Computed values

Q: What does HISS give for a near-interface As vacancy at Al₂O₃ on cation-terminated In₀.₅Ga₀.₅As(001) (2.0 Å into the In₀.₅Ga₀.₅As from interface 1, the upper cation-terminated (001) face of In₀.₅Ga₀.₅As against Al₂O₃, site bonded to 2 Ga + 2 In) (remark: one site in one model; one charge is only metastable; includes a wider rearrangement of the stack; the same calculation in HSE06 missed its lab check)?
A: The +3/+1 trap level above the In₀.₅Ga₀.₅As valence band edge is -0.31 eV, the +2/+1 trap level above the In₀.₅Ga₀.₅As valence band edge is -0.97 eV, the +1/0 trap level above the In₀.₅Ga₀.₅As valence band edge is 0.92 eV and the -1/-2 trap level above the In₀.₅Ga₀.₅As valence band edge is 2.26 eV.